Simulation summary

Fe3Pt4Ni2 (C2/m); DFT (PBEsol); formation energy -0.16 eV atom⁻¹
CsRb4Br5 (Immm); DFT (PBEsol); formation energy -1.87 eV atom⁻¹
Fe6Ga4Si3Ge5 (Amm2); r2SCAN+rVV10 (remark: doubtful: it includes the strain energy of another functional's geometry); formation energy 0.01 eV atom⁻¹
AgCuCdSiTe4 (I-4); MACE-MPA-0 (machine-learned potential); formation energy -0.21 eV atom⁻¹
ordered ZnS0.25Te0.75 (P-43m); DFT (r2SCAN); formation energy -0.63 eV atom⁻¹
WMo2CrN4 (P3m1); DFT (LDA) (remark: doubtful: it includes the strain energy of another functional's geometry); formation energy -0.79 eV atom⁻¹
Ti3TaRu4 (P4/mmm); PET-MAD-S 1.6 (machine-learned potential); formation energy -0.74 eV atom⁻¹
celestine (strontium sulphate); DFT (PBEsol); formation energy -2.33 eV atom⁻¹; vs measured: formation enthalpy = -1450 kJ/mol (celestite, 298.15 K)
V3Cr5 (Im-3m); DFT (r2SCAN); formation energy 0.09 eV atom⁻¹
InSn2Te4 (I-42d); hybrid DFT (HSE06) (remark: doubtful: it includes the strain energy of another functional's geometry); formation energy -0.25 eV atom⁻¹
Mg4In3 (P63/m); PET-MAD-S 1.6 (machine-learned potential); formation energy -0.10 eV atom⁻¹
SrZrPI (R3m); DFT (PBEsol); formation energy -1.16 eV atom⁻¹
Ta5W3 (Im-3m); BLYP; formation energy -0.07 eV atom⁻¹
FeCo4Ni8 (C2/m); DFT (PBEsol); formation energy -0.01 eV atom⁻¹
Na4Ag2SbBi (Amm2); DFT (PBEsol); formation energy -0.30 eV atom⁻¹
Ni2Cu4Sn7Sb (Pm); SOGGA11 (remark: doubtful: it includes the strain energy of another functional's geometry); formation energy -0.16 eV atom⁻¹
RuCo2Ni2Al5 (Amm2); PET-OMat-S (machine-learned potential); formation energy -0.64 eV atom⁻¹
NbWB (Cmcm); SevenNet-l3i5 (machine-learned potential); formation energy -0.51 eV atom⁻¹
PbSn2SSe2 (I4/mmm); hybrid DFT (HSE06) (remark: doubtful: it includes the strain energy of another functional's geometry); formation energy -0.44 eV atom⁻¹
Y3NiIn2Ga3 (P-62m); DFT (PBEsol); formation energy -0.58 eV atom⁻¹
Y4Ag2InGa (R-3m); DFT (LDA) (remark: doubtful: it includes the strain energy of another functional's geometry); formation energy -0.51 eV atom⁻¹
Mg4Au3Ga (P4/mmm); hybrid DFT (HSE06) (remark: doubtful: it includes the strain energy of another functional's geometry); formation energy -0.47 eV atom⁻¹
Cs2AuCdO (P21/m); hybrid DFT (HSE06) (remark: doubtful: it includes the strain energy of another functional's geometry); formation energy -0.61 eV atom⁻¹
HgPtCl6 (C2/m); r2SCAN+D3(BJ); formation energy -0.69 eV atom⁻¹